Simulation summary

At the SevenNet-0 (machine-learned potential) level, PbTi2HfO6 in P4/mmm shows a V/N of 11.9 Å³ per atom. At the r²SCAN+rVV10 level, Ge2SbBiS5 in P3m1 shows a V/N of 22.7 Å³ per atom. According to DFT-LDA, L10 PtZn in P4/mmm (under biaxial strain of -2% in the (001) plane) (remark: without LO-TO splitting) has a maximum zone-center phonon frequency (no LO-TO splitting) of 218 cm^-1. At the PET-OMat-S (machine-learned potential) level, V2MnCoAs2 in R3m (under biaxial strain of -1.5% in the (11-20) plane) shows a lowest optical phonon frequency at Γ (imaginary shown as negative) of 131.7 cm^-1. According to GFN1-xTB (tight binding), boron nitride (BN) in Fmm2 (biaxially strained by +1.5% in the (010) plane, cell otherwise fixed) has an E(ε) − E(0) of 13.37 meV per atom and a mean in-plane normal stress in the tension-positive convention of 14.82 GPa. At the HSE06@PBE level, Cd4MgZnSe2Te4 in P3m1 shows a calculated electronic band gap of 1.27 eV. According to GGA-PBEsol, Sr2PbTiO6 in P4/mmm has a Voigt–Reuss–Hill shear modulus of 81.52 GPa, a Young's modulus E in the Hill approximation of 206.7 GPa, a C11 of 283.9 GPa, a C12 of 83.14 GPa and a C13 of 79.60 GPa. At the DFT-LDA level, Ge4SnSeTe4 in P4mm (remark: doubtful: it includes the strain energy of another functional's geometry) shows a formation energy of 0.11 eV per atom. According to GGA-PBEsol, GeSiO4 in Cmmm (+3% strain along [010], no Poisson relaxation) (remark: without LO-TO splitting) has a maximum zone-center phonon frequency (no LO-TO splitting) of 840 cm^-1. At the r2SCAN meta-GGA level, Co2Ti2SiGe in P-6m2 (at the lattice parameters of Co2Ni2SiGe) shows a density of states within about 0.2 eV of the Fermi energy of 0.845 states/eV per atom, a near-EF spin polarization of -28.05 % and a highest spin moment of any atom of 1.484 Bohr magnetons. According to GGA-PBE, Si2CGe in Pmm2 has a longest center-to-vertex distance in the C coordination polyhedron of 2.107 angstrom. According to r2SCAN meta-GGA, HfZrS2Se2 in P-3m1 (-1% biaxial strain in the (0001) plane) has a calculated minimum direct band gap of 1.217 eV. At the r²SCAN+rVV10 level, a sheet of WMoS3Se shows a calculated minimum direct band gap of 1.819 eV. According to r2SCAN meta-GGA, AgCu2Sn in Pm (+1.2% uniaxial strain along [001]) has a longest center-to-vertex distance in the Cu coordination polyhedron of 3.296 angstrom and a mean ε_trans of -0.419 %. According to GGA-PBEsol, Sc3GaAlN5 in I4mm (under biaxial strain of +1.5% in the (001) plane) has a V/N of 10.6 Å³ per atom. According to GGA-PBE, Ba2SnTiO6 in Fm-3m (-1% biaxial strain in the (001) plane) has an E(ε) − E(0) of 2.769 meV per atom and a mean in-plane normal stress in the tension-positive convention of -3.047 GPa. According to optB88-vdW, Al2AsPO8 in P222 (under biaxial strain of -1.6% in the (100) plane) (remark: doubtful) has a hole effective mass (harmonic mean over directions) of 4.445 m_0. According to GGA-PBEsol, KBiTi2O6 in I-42m (remark: doubtful) has a hole effective mass (harmonic mean over directions) of 1.426 m_0. According to MACE-MPA-0+D3(BJ) (machine-learned potential), Bi3SbTe6 in R3m (under biaxial strain of -2% in the (0001) plane) has a V/N of 32.7 Å³ per atom. At the r²SCAN+rVV10 level, InGaS2 in P63mc shows a lowest optical phonon frequency at Γ (imaginary shown as negative) of 21.56 cm^-1. According to GGA-PBEsol, kalsilite KAlSiO4 in P31c (under biaxial strain of -3% in the (0001) plane) has a me* of 0.48 m_0. According to DFT-LDA, a nanosheet of gallium monoselenide (GaSe) (at the lattice parameters of GaS) has an electron affinity (EA) of 3.63 eV. According to GGA-PBEsol, L12 CrPt3 (remark: doubtful) has an average electron speed at the Fermi level of 2.990 10⁵ m/s. At the DFT-LDA level, a sheet of BiSbSe3 (-2% biaxial strain in its plane) (remark: without LO-TO splitting) shows a maximum zone-center phonon frequency (no LO-TO splitting) of 217 cm^-1.